First-principles data

[r2SCAN+SOC] rhombohedral KIrS2 (potassium iridium sulfide) in R3m, (11-20)-oriented surface, 9.2 Å film: calculated Eg = 0.51 eV
[PET-OMat-S (machine-learned potential)] monoclinic Cr3Pd7 intermetallic in C2/m, (100)-oriented surface, 13.5 Å film (remark: not the ground state): E_surf = 1.72 J m-2
[HSE] hexagonal La2PdAgGe2 (lanthanum palladium silver germanide) in P-6m2, (11-20)-oriented surface, 8.8 Å film: calculated Eg = 0.00 eV
[rev-vdW-DF2] monoclinic SbNS in P21/c: volume = 29.6 Å3/atom
[HSE] hexagonal YPt2Sn intermetallic in P63/mmc, (10-10)-oriented surface, 11.7 Å film (remark: doubtful: it includes the strain energy of another functional's geometry): E_surf = 1.73 J m-2
[GGA-PBEsol] hexagonal Nb2Mn3Ge (niobium manganese germanide) in P63/mmc, substitutional Bi on the Ge site, 25% Bi: DOS within ~0.4 eV of EF = 1.067 states/eV per atom, spin polarisation near the Fermi level = 44.79 %, total spin magnetic moment of the cell = 11.95 μ_B, largest on-site spin moment = 1.209 μ_B
[MEAM (force field)] tetragonal MnFe2Co3 intermetallic in P4/mmm: C44 = 133.2 GPa, polycrystalline Poisson's ratio ν (Hill average) = 0.350, polycrystalline longitudinal elastic wave velocity vl = 5.931 km s⁻¹, transverse wave speed cT in a polycrystalline solid = 2.849 km s⁻¹, Debye temperature ΘD from the average sound velocity = 421.8 K
[r²SCAN] tetragonal IrCo8 intermetallic in I4/mmm: bulk modulus B = 212 GPa
[GAM] monoclinic Ga5AlPAs5 in Cm, neutral As-site vacancy (site 4 of 5), 36-atom cell, from the pure elements (remark: doubtful: it includes the strain energy of another functional's geometry): formation enthalpy = 2.62 eV
[DFT-LDA] Ta2Mn in I4/mmm, (001) surface, 19.3 Å film (remark: doubtful: it includes the strain energy of another functional's geometry): E_surf = 3.51 J m-2
[HSE] Zr4NiGe in I422, (100) surface, 13.0 Å film (remark: doubtful: it includes the strain energy of another functional's geometry): E_surf = 2.09 J m-2
[GGA-PBEsol] DyCu2Si2 in I4/mmm: unit-cell parameter a = 3.921 Å, cell length c = 9.921 Å, crystallographic density Dx = 7.529 g/cm³, mean nearest-neighbour distance = 2.480 Å, separation of the closest pair of atoms = 2.338 Å; vs measured: a = 3.965, c = 9.962 Å (ThCr2Si2 type, powder, 300 K, X-ray diffraction)
[HSE] tetragonal Co8Al intermetallic in I4/mmm: DOS within ~0.2 eV of EF = 0.374 states/eV per atom, spin polarisation near the Fermi level = -40.60 %, largest on-site spin moment = 1.877 μ_B
[PET-OMat-S (machine-learned potential)] orthorhombic Pt10LiPdAg4 intermetallic in Cmmm: bulk modulus B = 172 GPa
[MACE-MPA-0 (machine-learned potential)] NiCu6 in C2/m, (001) surface, 22.5 Å film: E_surf = 1.52 J m-2
[r2SCAN+rVV10] pyrochlore lutetium stannate, substitutional Y on the Lu site, 1 in 8 (remark: doubtful: it includes the strain energy of another functional's geometry): energy of substitution = -0.33 eV
[HSE12s] Fe6Co, (11-20) film, about 10 Å thick ({321} on the underlying cubic axes): vacuum work function = 4.00 eV
[r²SCAN] monoclinic KHfO3 (potassium hafnium oxide) in C2/c, (010)-oriented surface, 11.4 Å film: electron affinity (EA) = 1.94 eV
[HISS+SOC] cubic AuBi intermetallic in Fm-3m, (110)-oriented surface, 6.2 Å film (remark: doubtful: the k-mesh, or the interpolation on it, may be too coarse): vacuum work function = 4.32 eV
[HISS] orthorhombic MgCoCrS4 (magnesium cobalt chromium sulfide) in Imma: calculated largest gap near EF = 2.200 eV, calculated occupied-unoccupied gap = 2.200 eV, largest on-site spin moment = 2.966 μ_B
[HSE] monoclinic Y6ZnSe5 (yttrium zinc selenide) in C2/m, (010)-oriented surface, 18.2 Å film: DOS within ~0.2 eV of EF = 0.311 states/eV per atom
[vdW-DF2] Al3B3As4Sb2 in P3m1, Zn substituting for Al (site 3 of 3), 8.33% Zn: calculated occupied-unoccupied gap = 0.000 eV
[r²SCAN] monoclinic AuCu4Ag2In2 intermetallic in C2/m: heat of formation = 0.00 eV atom⁻¹
[GGA-PBEsol] Ni5O8 in C2/m (remark: not the ground state; doubtful): Hill-averaged shear modulus GH = 68.89 GPa, Young's modulus E in the Hill approximation = 181.4 GPa, polycrystalline Poisson's ratio ν (Hill average) = 0.317, polycrystalline longitudinal elastic wave velocity vl = 6.632 km s⁻¹, transverse wave speed cT in a polycrystalline solid = 3.435 km s⁻¹, Debye temperature ΘD from the average sound velocity = 545.9 K